Simulation summary

Q: What does r2SCAN meta-GGA give for Rh4B3 (R-3m, #166)?
A: The shear modulus of elasticity is 92.6 GPa, the elastic modulus (E) is 249 GPa, the Poisson's ratio σ is 0.35, the density is 9.65 g/cm^3, the bulk modulus B is 266 GPa and the universal elastic anisotropy (A_U) is 1.6.

Q: What does r2SCAN meta-GGA give for Fe12Ti2P7 (P-6, #174)?
A: The nearest-neighbour Fe–P distance is 2.15 angstrom and the nearest-neighbour Ti–P distance is 2.70 angstrom.

Task: estimate the r2SCAN meta-GGA result for Y2SiB3 (Fmmm, #69).
Answer: average QTAIM atomic volume of Y 14.3 Å3, average QTAIM atomic volume of Si 15.9 Å3 and average QTAIM atomic volume of B 12.5 Å3

Task: estimate the r2SCAN meta-GGA result for PtRu5Ta6 (Immm, #71).
Answer: abs. cross section per particle volume (small sphere in water, 400–700 nm) 8.9 μm²/μm³ and abs. cross section per particle volume (small sphere in water, 700–1350 nm) 5.9 μm²/μm³

Q: What does r2SCAN meta-GGA give for U2SbO2 (I4/mmm, #139)?
A: The calculated E_gap is 0.0 eV.

Task: estimate the r2SCAN meta-GGA result for Sc6AuAs2Se3 (C2/m).
Answer: Sc 3d orbital occupancy per atom 1.9, occupied Sc 3d band centre relative to E_F -2.86 eV, Au 5d orbital occupancy per atom 9.5, occupied Au 5d band centre relative to E_F -5.36 eV, As 4s orbital occupancy per atom 1.6 and occupied As 4s band centre relative to E_F -11.50 eV

Q: What does r2SCAN meta-GGA give for RhZr4Hf (C2/m, #12)?
A: The bare plasma frequency ω_pl is 3.02 eV, the v_F,rms is 3.03 ×10⁵ m/s, the bulk resistivity × electron mean free path is 18.0 ×10⁻¹⁶ Ω m², the lowest Drude plasma frequency is 2.34 eV, the maximum plasma frequency is 3.58 eV and the resistivity × MFP along the best axis is 13.2 ×10⁻¹⁶ Ω m².

Task: estimate the r2SCAN+rVV10 result for Sn2Sr6NSe (Fm-3m, #225).
Answer: bare plasma frequency ω_pl 2.19 eV, v_F,rms 3.06 ×10⁵ m/s and bulk resistivity × electron mean free path 37.4 ×10⁻¹⁶ Ω m²

Q: What does r2SCAN meta-GGA give for Al3V4Y2N3 (C2/c, #15)?
A: The density of states at the Fermi energy is 0.45 per eV per atom.

Q: What does r2SCAN meta-GGA give for ZrTa2Nb (P4/mmm)?
A: The average QTAIM atomic volume of Zr is 16.7 Å3, the average QTAIM atomic volume of Ta is 21.7 Å3 and the average QTAIM atomic volume of Nb is 17.2 Å3.

Task: estimate the r2SCAN meta-GGA result for Al5IrNiSr (Imm2, #44).
Answer: average QTAIM atomic volume of Sr 18.9 Å3, average QTAIM atomic volume of Ni 30.5 Å3, average QTAIM atomic volume of Ir 40.1 Å3 and average QTAIM atomic volume of Al 11.2 Å3

Task: estimate the r2SCAN+rVV10 result for C30H24N4O2 (P1).
Answer: hull distance 189 meV/atom, E_coh 5.26 eV per atom and density 1.38 g/cm^3

Q: What does r2SCAN+rVV10 give for SnBa3P4 (Pnma, #62)?
A: The band gap pressure coefficient is 16.5 meV/GPa, the calculated dE_g/d ln V is -0.64 eV, the calculated V(∂E_g^dir/∂V) is -0.81 eV and the bulk modulus B is 38.8 GPa.

Q: What does r2SCAN+rVV10 give for LiNbI6 (C2/m)?
A: The mean atomic volume is 36 A^3/atom.

Q: What does r2SCAN meta-GGA give for RhZr2 (I4/mmm, #139)?
A: The reflectance (λ = 450 nm) is 56 %, the reflectance (λ = 550 nm) is 59 %, the reflectance (λ = 633 nm) is 60 % and the reflectance (λ = 650 nm) is 59 %.

Task: estimate the r2SCAN+U result for AmMn2Sr3O8 (Amm2, #38).
Answer: mean atomic volume 13 A^3/atom